Within MS2, Na2LiInP2 [P-4m2] is found to have an average electron effective mass of 0.12 mₑ.
BaCaTi2O6 [Fm-3m] (-1.2% biaxial strain in the (001) plane) was studied in DFT-PBEsol, where its average electron effective mass equals 0.53 mₑ.
Within DFT-PBEsol, ZnCdGe2O6 [R3] is found to have an average electron effective mass of 0.19 mₑ.
CdZn5O6 [Pmm2] ((001) biaxial strain, ε∥ = +2.4%, ε⊥ = 0) was studied in DFT-PBE, where its average electron effective mass equals 0.07 mₑ.
PbCdSeTe [Pmm2] was studied in PBE+D3(BJ), where its average electron effective mass equals 0.28 mₑ.
CuBiCl4 [C2/m] was studied in PBE+D3(BJ), where its average electron effective mass equals 0.70 mₑ.
Within rVV10, Al2AsSb [P-4m2] (uniaxial strain ε = -3% along [100]) is found to have an average electron effective mass of 0.13 mₑ.
Within DFT-r2SCAN, NaBaTiBiO6 [F-43m] is found to have an average electron effective mass of 0.34 mₑ.
In4P3As [Cm] was studied in SCAN, where its average electron effective mass equals 0.03 mₑ.
Within DFT-PBEsol, InGa3O6 [R3] is found to have an average electron effective mass of 0.20 mₑ.
Within DFT-r2SCAN, PbLa2TiO6 [R-3] (remark: doubtful) is found to have an average electron effective mass of 2.55 mₑ.
Ba3Sn2As4 [P21/c] (+1.2% uniaxial strain along [001]) was studied in DFT-PBEsol, where its average electron effective mass equals 0.54 mₑ.
KLaTi2O6 [P4/mmm] (using the KLaHf2O6 cell parameters) was studied in DFT-r2SCAN (remark: doubtful), where its average electron effective mass equals 0.77 mₑ.
HfTi2O6 [P-3m1] was studied in DFT (LDA), where its average electron effective mass equals 1.10 mₑ.
Within AM05, LiBiZr2O6 [R3] is found to have an average electron effective mass of 0.72 mₑ.
ScIn2AlO6 [R3] was studied in DFT-PBEsol, where its average electron effective mass equals 0.33 mₑ.
Within DFT-r2SCAN, PbZrO2Se [P4/mmm] (at a pressure of 5 GPa) is found to have an average electron effective mass of 0.15 mₑ.
Within DFT-PBEsol, Cd4ZnTe5 [Cm] (biaxial ε∥ = -1%, (001) plane) is found to have an average electron effective mass of 0.06 mₑ.
Sn2CO6 [C222] (at a pressure of 12 GPa) was studied in DFT-PBE, where its average electron effective mass equals 0.35 mₑ.
Within DFT-PBEsol, La2YAlO6 [Fm-3m] is found to have an average electron effective mass of 0.63 mₑ.
Mo4S3Se2Te3 [Pm] was studied in PBE+D3(BJ), where its average electron effective mass equals 0.55 mₑ.
Within GLLB-SC, Li2TaNbO6 [R3] (uniaxial strain ε = -1% along [0001]) (remark: doubtful) is found to have an average electron effective mass of 1.61 mₑ.
Within DFT-PBE, alpha-AlF3 [R-3c] (at 8 GPa) is found to have an average electron effective mass of 0.54 mₑ.
Within DFT (LDA), Y3InN4 [I4/mmm] is found to have an average electron effective mass of 0.26 mₑ.